| Crystal | Symmetry | System | Method | Remark | Result |
|---|---|---|---|---|---|
| Pd₃Si₄ | R3̄m | +2.4% biaxial strain in the (0001) plane | HLE17 | - | density of states within about 0.2 eV of the Fermi level 0.358 states/eV per atom |
| Ta₃Nb₂Rh | P4/mmm | -1.5% biaxial strain in the (001) plane | MACE-MPA-0 (machine-learned potential) | - | energy relative to the unstrained cell 9.120 meV/atom; mean in-plane stress, positive in tension -5.565 GPa |
| TiNi₅ | P6₃/mmc | - | MEAM (force field) | - | volume 12.1 Å³/atom |
| WC-type molybdenum monocarbide | - | -0.75% biaxial strain in the (0001) plane | DFT-PBEsol | - | density of states within about 0.2 eV of the Fermi level 0.209 states/eV per atom; mean Fermi velocity 5.708 10⁵ m/s; energy relative to the unstrained cell 2.935 meV/atom; mean in-plane stress, positive in tension -6.316 GPa |
| SrLaRu₂Ge₂ | P4mm | - | OFR2 | - | formation energy -0.59 eV/atom |
| VPt₃ | P6₃/mmc | - | DFT-r2SCAN | - | elastic constant C33 399.1 GPa; elastic constant C44 61.73 GPa; Poisson's ratio (Hill average) 0.353; longitudinal speed of sound in a polycrystal 4.561 km/s; transverse speed of sound in a polycrystal 2.171 km/s; elastic Debye temperature 296.7 K |
| Au₂CuZrTe₄ | I4̄2m | - | PET-MAD-S 1.6 (machine-learned potential) | - | lowest optical phonon at the zone centre (negative if imaginary) 20.47 cm⁻¹ |
| In8Al2N8BiSb | Pm | - | DFT-PBEsol | - | density of states within about 0.4 eV of the Fermi level 0.182 states/eV per atom |
| NbV₃ | P4/nmm | - | HISS+SOC | doubtful: it relaxed to a cell whose proportions differ from the given one's by over 8% | volume 14.4 Å³/atom |
| Zr₄TaC₃N₂ | R3̄m | - | PET-OMAD-S (machine-learned potential) | - | formation energy -1.37 eV/atom |
| Co₃Ni₂ | P3̄m1 | - | PET-OMat-S (machine-learned potential) | - | elastic constant C44 71.22 GPa; Poisson's ratio (Hill average) 0.270; longitudinal speed of sound in a polycrystal 5.605 km/s; transverse speed of sound in a polycrystal 3.144 km/s; elastic Debye temperature 471.4 K |
| ZrPd | P4/nmm | on the lattice of NbPd | SCAN | doubtful | mean Fermi velocity 3.646 10⁵ m/s |